Simulation summary

Calculations on one impact of a neutral 8 eV He atom on pristine tungsten (100) surface (incident along the normal, on a line that passes 0.35 Å from W 1.5 Å below the top and 1.87 Å from W 3.1 Å below the top, slab at 0 K, at the moment of the greatest force on the projectile) with r2SCAN (remark: not checked against measurements; one trajectory, not a mean) yield a relative potential energy (reference: substrate at rest, projectile far from the surface) of 7.15 eV.

Calculations on one impact of a neutral 25 eV Ar atom on p(2×2)-reconstructed Si(100) (initially bare, buckled dimers) after an uptake of 10.2 Cl atoms nm⁻² (incident along the normal, aimed at a point 0.1 Å from the highest Si atom, on a line that passes 1.85 Å from Cl 1.0 Å above the top and 0.10 Å from Si at the top, slab at 0 K, at the moment of the greatest force on the projectile) with r2SCAN+rVV10 on r2SCAN geometries (remark: not checked against measurements; one trajectory, not a mean) yield a relative potential energy (reference: substrate at rest, projectile far from the surface) of 15.19 eV.

With r2SCAN, we obtain for one impact of a neutral 14.3 eV Xe atom on pristine platinum (111) surface (configuration of maximum force on the projectile, approach at 45° from perpendicular, extrapolated incoming path passing two first-layer Pt atoms at 1.59 and 1.69 Å, target temperature 0 K) (remark: not checked against measurements; one trajectory, not a mean) a relative potential energy (reference: substrate at rest, projectile far from the surface) of 4.50 eV.

Calculations on one impact of a neutral 35 eV Ar atom on free sheet of graphene (incident along the normal, on a line that passes 1.10 Å from C at the top and 1.11 Å from C at the top, slab at 0 K, at the moment of the greatest force on the projectile) with PBEsol on r2SCAN geometries (remark: not checked against measurements; one trajectory, not a mean) yield a relative potential energy (reference: substrate at rest, projectile far from the surface) of 16.56 eV.

With r2SCAN, we obtain for one impact of a neutral 35 eV Ar atom on uncovered (-111) face of HfO2 in the monoclinic phase (incident along the normal, aimed at a point 0.1 Å from the highest atom, which is O, on a line that passes 0.10 Å from O at the top and 1.82 Å from Hf 0.9 Å below the top, slab at 0 K, at the moment of the greatest force on the projectile) (remark: not checked against measurements; one trajectory, not a mean) a relative potential energy (reference: substrate at rest, projectile far from the surface) of 14.86 eV.

With r2SCAN+rVV10 on r2SCAN geometries, we obtain for one impact of a neutral 35 eV Ar atom on pristine ruthenium (0001) surface (incident along the normal, aimed at a point 0.1 Å from the middle of the widest gap between the top atoms, on a line that passes 1.46 Å from Ru at the top and 1.58 Å from Ru at the top, slab at 0 K, at the moment of the greatest force on the projectile) (remark: not checked against measurements; one trajectory, not a mean) a relative potential energy (reference: substrate at rest, projectile far from the surface) of 18.19 eV.

Calculations on one impact of a neutral 5 eV Cl atom on monolayer of MoS2 (incident along the normal, on a line that passes 1.44 Å from S at the top and 1.89 Å from S at the top, slab at 0 K, at the moment of the greatest force on the projectile) with PBEsol on r2SCAN geometries (remark: not checked against measurements; one trajectory, not a mean) yield a relative potential energy (reference: substrate at rest, projectile far from the surface) of 2.89 eV.

Calculations on one impact of a neutral 5 eV H atom on pristine molybdenum (110) surface (snapshot at peak force on a projectile launched straight down at a 0 K slab, toward a spot 0.1 Å from the highest Mo atom, on a line 0.10 Å from a top Mo and 1.47 Å from another Mo 2.1 Å below the top) with PBEsol on r2SCAN geometries (remark: not checked against measurements; one trajectory, not a mean; leaves out the loss to the electrons, which may be larger) yield a relative potential energy (reference: substrate at rest, projectile far from the surface) of 4.86 eV.

With r2SCAN+rVV10 on r2SCAN geometries, we obtain for one impact of a neutral 50 eV Ar atom on pristine copper (111) surface (incident along the normal, aimed at a point 0.1 Å from the middle of the widest gap between the top atoms, on a line that passes 1.36 Å from Cu at the top and 1.47 Å from Cu at the top, slab at 0 K, at the moment of the greatest force on the projectile) (remark: not checked against measurements; one trajectory, not a mean) a relative potential energy (reference: substrate at rest, projectile far from the surface) of 17.99 eV.

Calculations on one impact of a neutral 35 eV Ar atom on rearranged form of amorphous SiO2 with F (incident along the normal, on a line that passes 0.56 Å from F 1.4 Å below the top and 0.92 Å from Si 2.3 Å below the top, slab at 0 K, at the moment of the greatest force on the projectile) with HSE06 on r2SCAN geometries (remark: not checked against measurements; one trajectory, not a mean; a learned potential made the glass) yield a relative potential energy (reference: substrate at rest, projectile far from the surface) of 11.59 eV.